| Formula | Space group | System | Functional | Remark | Result |
|---|---|---|---|---|---|
| IrPt3Sb8 | R-3 | (0001) surface, 3.7 Å film | r²SCAN | - | work function 4.58 eV |
| SrReF6(110) surface | Fm-3m, No. 225 | slab thickness = 9.2 Å | r²SCAN | - | ionization energy 4.65 eV |
| TiSiO4 | F-43m, No. 216 | neutral interstitial hydrogen (H_i), cell size N_atoms = 24 | B3LYP | - | computed widest gap near the Fermi level 5.868 eV; computed gap between filled and empty levels 5.868 eV; net spin moment of the cell 1 μB; largest spin moment on one atom 0.927 μB |
| Mn4AuSiC2 | P-6m2 | neutral Si-on-Mn antisite (site 1 of 2), 32-atom cell, from the pure elements | r²SCAN | - | formation energy 2.62 eV |
| K2PbSeTe | P21/m | (010) surface, 9.0 Å film | GGA-PBEsol | - | ionization energy 3.85 eV |
| V2MoPd | P4/mmm | (110) surface, 6.5 Å film | vdW-DF3-opt2 | - | computed band gap 0.00 eV |
| HfFeRhAl(110) surface | F-43m, No. 216 | slab thickness = 10.8 Å | MGGAC | - | density of states within about 0.2 eV of the Fermi level 0.263 states/eV per atom; spin polarisation near the Fermi level -10.60 %; largest spin moment on one atom 2.389 μB |
| WMoS3Se | - | sheet | PBE0@PBE | - | computed band gap 2.86 eV |
| MgAc2O4(100) surface | I4/mmm, No. 139 | slab thickness = 7.9 Å | r²SCAN+D4 | - | ionization energy 4.17 eV |
| MgPd3In3 | R-3m, No. 166 | neutral palladium vacancy (V_Pd), cell size N_atoms = 28 | r²SCAN | - | mean outward shift of the defect site's first shell of neighbours -0.017 Å; largest shift of a host atom 0.063 Å |
| Ag3PSe4 | Pmn2_1, No. 31 | substitutional ruthenium on the phosphorus site (Ru_P), 1/4 substitution | r²SCAN | - | net spin moment of the cell 1 μB; largest spin moment on one atom 0.417 μB |
| ZrIr2Si(001) surface | Cmcm, No. 63 | slab thickness = 3.4 Å | v2-sregTM | - | computed band gap 0.00 eV |
| Ba3SrNb2O9 | P-3m1, No. 164 | substitutional arsenic on the oxygen site (As_O) (6-fold site), 1/18 substitution | DFT-LDA | doubtful | net spin moment of the cell 0.118 μB; largest spin moment on one atom 0.043 μB |
| Ta2CSeS | P2/m, No. 10 | - | vdW-DF-cx | - | computed band gap 0.00 eV |
| MgIrZn2(100) surface | I-4m2, No. 119 | slab thickness = 7.5 Å | TM | doubtful: it includes the strain energy of another functional's geometry | surface energy 1.78 J/m2 |
| Al4CO4 | Cmc2_1, No. 36 | substitutional hydrogen on the oxygen site (H_O) (site 2 of 3), 1/16 substitution | GGA-PBEsol | doubtful | net spin moment of the cell 0.256 μB; largest spin moment on one atom 0.008 μB |